First-principles data

Within LAK on r2SCAN geometries, an O atom (bonded to 2 In, 1 Ga and 1 Zn; 2.45 Å from the defect) at an O vacancy holding one H (charge -1; as H on metal; the missing O was bonded to 1 In and 2 Ga; nearest metals Ga at 1.7 Å, Ga at 1.8 Å, In at 2.5 Å, Ga at 3.4 Å and Zn at 3.4 Å) in amorphous InGaZnO4 (cooled at 270 K/ps) (remark: such values missed their lab check; a learned potential made the glass; metals trap two of the electrons, and in HSE06 such forms are almost never as stable as charge +1; includes a lasting rearrangement of the glass) is found to have a ¹⁷O quadrupole coupling constant (C_Q) of 2.34 MHz.